First-principles data

We ran PET-MAD-S 1.6 (machine-learned potential) on a (11$\bar{2}$0)-oriented surface of Nb$_3$V$_4$Sn$_2$ in P$\bar{3}$m1 (slab thickness = 9.0 Å) and found that its surface energy is 2.09 J m⁻².
When a (101)-oriented surface of Ta$_4$Ir$_5$Zn in P4/mmm (slab thickness = 11.4 Å) is calculated with r2SCAN, the surface energy is 2.89 J m⁻².
We ran SevenNet-0 (machine-learned potential) on the (110) surface of VCo4Al5 in P4/mmm (5.9 Å film) and found that its surface energy is 2.13 J m⁻².
When a (11$\bar{2}$0)-oriented surface of CoPdCuSn in P3m1 (slab thickness = 5.8 Å) is calculated with HSE06 (remark: doubtful: it includes the strain energy of another functional's geometry), the surface energy is -0.68 J m⁻².